ordered In$_{0.4}$Ga$_{0.6}$Sb (space group I$\bar{4}$m2) / DFT (PBEsol) / lowest zone-center optical phonon frequency (negative if imaginary): 35.03 cm⁻¹ / isotropic average of the lattice thermal conductivity tensor at 300 K: 10.05 W m-1 K-1 / lattice contribution to the thermal conductivity normal to the c axis at 300 K: 11.33 W m-1 K-1 / lattice thermal conductivity (κ$_{xx}$ + κ$_{yy}$ + κ$_{zz}$)/3 at 300 K with one isotope per element: 10.14 W m-1 K-1
Ca1 Cu4 Ni1 (space group P$\bar{6}$m2) / DFT (PBEsol) / elastic stiffness coefficient c$_{33}$: 230.9 GPa / elastic stiffness coefficient c$_{44}$: 57.88 GPa / intraband plasma frequency ω$_p$ (isotropic average): 4.903 eV / intraband plasma energy for polarisation parallel to the basal plane: 4.870 eV / Drude ħω_p (c-axis component): 4.967 eV / ⟨ρλ⟩ (orientational average): 13.26 10⁻¹⁶ Ω m²
L12 PtCu$_3$ / MACE-MPA-0 (machine-learned potential) / volume per atom: 13 Å^3/atom
NbV5In2 (space group I4/mmm) / DFT (LDA) / DOS within ~0.4 eV of E$_F$: 0.799 states/eV per atom / energy of mixing ΔE$_{mix}$ (reference states: Nb$_3$In and V$_3$In, both in space group P4/mmm): 33.85 meV atom⁻¹
ordered YSc$_{0.5}$In$_{0.5}$N$_2$ (space group Cmmm), biaxial ε$_∥$ = +1.2%, (001) plane / DFT (r2SCAN) (remark: doubtful) / average high-frequency dielectric constant: 8.653 / static refractive index n(0) averaged over directions: 2.942
Al1 Ni2 Sc1 (space group P6$_3$/mmc) / MACE-MPA-0 (machine-learned potential) (remark: without LO-TO splitting) / highest-frequency Γ mode without LO–TO splitting: 341 cm⁻¹
C4 Hf3 Mg1 (space group Pm$\bar{3}$m) / hybrid DFT (HSE06) / DOS within ~0.2 eV of E$_F$: 0.442 states/eV per atom
ordered InSn$_{0.5}$Ge$_{0.5}$Te$_2$ (space group P2/m) / DFT (PBEsol) / a-axis lattice constant: 7.482 angstrom / b-axis lattice constant: 4.354 angstrom / lattice parameter c: 7.497 angstrom / D$_{calc}$: 6.707 g cm⁻³ / mean nearest-neighbor separation: 3.022 angstrom / conventional-cell β: 109.2 °